Computed values

WNi in Pm-3m by optB88-vdW => electronic DOS in a window of about ±0.2 eV centered on the Fermi energy 1.301 states/eV per atom, Fermi-surface average of vF 3.306 10⁵ m/s, direction-averaged Drude plasma frequency 6.366 eV, ρ × λ (directional average) 5.464 10⁻¹⁶ Ω m²
VB2 in P6/mmm, on the lattice of TaB2 by DFT (r2SCAN) => electronic DOS in a window of about ±0.2 eV centered on the Fermi energy 0.556 states/eV per atom, Fermi-surface average of vF 3.919 10⁵ m/s, G_Hill 147.3 GPa, E_VRH 330.0 GPa, C11 462.4 GPa, C12 41.58 GPa [lab value: unstrained VB2 (P6/mmm): Young's modulus 510 GPa]